Simulation summary

We ran r2SCAN on Mn<sub>2</sub>CoGa (P4mm) (lattice parameters set to Mn<sub>2</sub>CoAl values) and found that its density of states within about 0.2 eV of the Fermi level is 0.566 states/eV per atom, its mean Fermi velocity is 3.218 10⁵ m/s and its spin polarisation near the Fermi level is -24.22 %.
We ran LDA on CsAlTe<sub>2</sub> (C2) (remark: doubtful) and found that its hole mass (harmonic mean over directions) is 1.033 m_e.
When SrHfO<sub>3</sub> (R-3c) is calculated with r2SCAN, the calculated band gap is 4.7 eV. Measurements on SrHfO3 (cubic perovskite, Pm-3m) find a band gap of 6.1 eV.
We ran LDA on LaMnAs (P4/nmm) and found that its magnetic moment is 0.3 μB per atom.
We ran N12 on Ba<sub>2</sub>TiSnO<sub>6</sub> (Fm-3m) and found that its formation energy is -2.6 eV per atom.
When ordered Mg<sub>0.75</sub>Hg<sub>0.25</sub>Se (R-3m) is calculated with r2SCAN, the volume is 21 Å³ per atom.
We ran PET-MAD-S 1.6 (machine-learned potential) on K2LiOCl (P4/mmm) and found that its bulk modulus is 32 GPa.
We ran r²SCAN+D3(BJ) on dehydroxylated pyrophyllite (Al2Si4O11) (P-1) and found that its calculated band gap is 5.0 eV.
We ran vdW-DF2 on Pd5InP (P4/mmm) and found that its density of states within about 0.2 eV of the Fermi level is 0.200 states/eV per atom.
When NbMoS2Se2 (P-6m2) is calculated with GFN1-xTB (tight binding) (remark: doubtful: it relaxed to a cell whose proportions differ from the given one's by over 8%), the volume is 18 Å³ per atom.
When TaCuZn<sub>2</sub> (P4mm) is calculated with vdW-DF2, the density of states within about 0.2 eV of the Fermi level is 0.411 states/eV per atom and the mean Fermi velocity is 6.178 10⁵ m/s.
When ZrN (P-62m) is calculated with LDA, the lowest optical phonon at the zone centre (negative if imaginary) is 157.6 cm⁻¹.
We ran PBEsol on Sc<sub>3</sub>AuZn<sub>3</sub>Si<sub>2</sub> (P-62m) and found that its lowest optical phonon at the zone centre (negative if imaginary) is 107.7 cm⁻¹, its resistivity from phonons at 300 K (in the basal plane) is 29.13 μΩ cm, its resistivity from phonons at 300 K (along c) is 15.89 μΩ cm, its electron-phonon coupling constant λ is 0.136 and its electrons' mean free path at 300 K is 14.36 nm.
We ran HISS on MgGe<sub>4</sub>O<sub>9</sub> (C2) and found that its electron effective mass is 0.37 electron masses.
We ran HISS on NaIn<sub>3</sub>P<sub>2</sub>Te<sub>2</sub> (P-4m2) (-1% (001) biaxial strain) and found that its calculated smallest direct gap is 1.634 eV, its energy relative to the unstrained cell is 1.368 meV/atom and its mean in-plane stress, positive in tension is -0.722 GPa.
When RbCdYF<sub>6</sub> (P312) is calculated with optB88-vdW, the formation energy is -3.4 eV per atom.
When ordered Ga<sub>0.25</sub>Al<sub>0.75</sub>N (C2/m) (-1% (001) biaxial strain) is calculated with r2SCAN (remark: without LO-TO splitting), the highest zone-center phonon is 765 cm⁻¹.
When NaBeSb (P-6m2) is calculated with PET-OMAD-S (machine-learned potential), the shear modulus (Hill average) is 22.41 GPa, the Young's modulus (Hill average) is 55.24 GPa, the elastic constant C11 is 122.9 GPa, the elastic constant C12 is 29.24 GPa, the elastic constant C13 is 4.46 GPa and the elastic constant C33 is 40.85 GPa.
When Zr<sub>2</sub>PS<sub>2</sub> (C2/m) is calculated with LDA, the volume is 20 Å³ per atom.
We ran PBEsol on Nb<sub>2</sub>Mo<sub>3</sub> (R-3m) and found that its lowest optical phonon at the zone centre (negative if imaginary) is 198.7 cm⁻¹.
We ran PBEsol+D3(BJ) on ordered Sn<sub>0.25</sub>Ge<sub>0.75</sub>S<sub>2</sub> (P1) and found that its volume is 22 Å³ per atom.
When Cu<sub>2</sub>SnCl<sub>6</sub> (R3) is calculated with HSE06+D3(BJ), the lowest optical phonon at the zone centre (negative if imaginary) is 62.03 cm⁻¹.
We ran AM05 on TiTa<sub>2</sub> (I4/mmm) and found that its volume is 17 Å³ per atom.
When MnCo2Al (Fm-3m) (+1.6% biaxial strain in the (001) plane) is calculated with HSE12s (remark: doubtful), the volume is 14 Å³ per atom.
When Sr2AuAl (R3m) (on the lattice of Sr2PdAl) is calculated with rev-vdW-DF2, the calculated band gap is 0.0 eV.
When ordered LaIn<sub>0.5</sub>Ga<sub>0.5</sub> (P4/mmm) is calculated with HSE06, the calculated band gap is 0.0 eV.
When RuPt2Cd (P4/mmm) is calculated with r2SCAN, the density is 16.01 g/cm³, the mean distance to the nearest neighbour is 2.729 Å, the lattice constant a is 2.786 Å, the lattice constant c is 8.066 Å and the mean distance from the Cd site to its 12 nearest neighbours is 2.883 Å.
We ran r2SCAN on BSi<sub>2</sub>As (I-42d) (remark: doubtful: the gap is so narrow that the bands may be inverted) and found that its electron effective mass is 0.29 electron masses.
We ran LDA on MgNiO2 (I41/amd) (+1% biaxial strain in the (001) plane) (remark: not the ground state) and found that its magnetic moment is 0.2 μB per atom.
We ran vdW-DF-cx on SnBi<sub>2</sub>Se<sub>2</sub>Te<sub>2</sub> (R3m) and found that its volume is 32 Å³ per atom.
We ran rev-vdW-DF2 on As<sub>4</sub>Se<sub>3</sub> (R-3m) (uniaxial strain ∥ [1-100]: -0.75%) and found that its lowest optical phonon at the zone centre (negative if imaginary) is 36.57 cm⁻¹.
We ran LDA on Co<sub>2</sub>AlSi<sub>2</sub> (P-3m1) ((10-10) in-plane biaxial strain of +1.5%, no out-of-plane cell relaxation) and found that its density of states within about 0.2 eV of the Fermi level is 0.298 states/eV per atom.